Q: What does LAK on r2SCAN geometries give for an O atom (bonded to 2 In and 1 Zn; 1.68 Å from the defect) at interstitial H (charge -1; as a hydroxyl; nearest metals Ga at 2.5 Å, In at 2.6 Å, Zn at 2.8 Å, In at 3.0 Å and In at 3.1 Å) in reduced-density amorphous InGaZnO₄ (ρ = 5.24 g cm⁻³) (remark: such values missed their lab check; a learned potential made the glass; metals trap two of the electrons, and in HSE06 such forms are almost never as stable as charge +1)?
A: The quadrupole coupling C_Q of ¹⁷O is 3.15 MHz.